{"formula": "indium sodium oxide InNa3O2", "sg": "Pmmm", "case": "neutral sodium vacancy defect (Vac_Na) (12-fold site), vs. pure elements, 24 atoms/cell", "xc": "MACE-MPA-0 (machine-learned potential)", "E_f [eV]": 1.59}
{"formula": "TiN (titanium(III) nitride)", "case": "neutral titanium vacancy defect (Vac_Ti), 32-atom host supercell, Ti-rich regime", "xc": "DFT (LDA)", "remark": "doubtful: it includes the strain energy of another functional's geometry", "E_f [eV]": 4.42}
{"formula": "WMoS4", "sg": "P-6m2", "case": "neutral W vacancy, under +2% of biaxial strain in the (0001) plane, 24-atom cell, from the pure elements", "xc": "PBE+D3(BJ)", "E_f [eV]": 6.33}
{"formula": "rock-salt zinc monoxide", "case": "neutral oxygen vacancy defect (Vac_O), 32-atom host supercell, O-rich regime", "xc": "PW91", "remark": "doubtful: it includes the strain energy of another functional's geometry", "E_f [eV]": 4.38}